Calculated properties

transition-state theory on RPBE//r2SCAN+rVV10 predicts that the etch step (*O)2SiF2 + H2O(g) → (*O)SiF2(OH) + *OH (H2O breaking the Si-O back bond; once the site has reacted with 1 HF) on amorphous SiO2 with 4.1 F per nm² (at the Si that starts bonded to F at 1.56, F at 1.57, O at 1.60 and O at 1.60 Å, whose 1.60 Å bond breaks, 1.45 nm² cell) (remark: r2SCAN+rVV10 missed its lab check on barriers; one patch of a glass that a learned potential made; one site of one small amorphous model; the surface is metastable, as it has a lower form) has a log10 of the forward rate per vacant site (s⁻¹) from the gas at a reactant partial pressure of 1 Torr and 25 °C of -16.3, a log10 of the forward rate per vacant site (s⁻¹) from the gas at a reactant partial pressure of 1 Torr and 250 °C of -8.5 and a log10 of the forward rate per vacant site (s⁻¹) from the gas at a reactant partial pressure of 1 Torr and 600 °C of -4.2.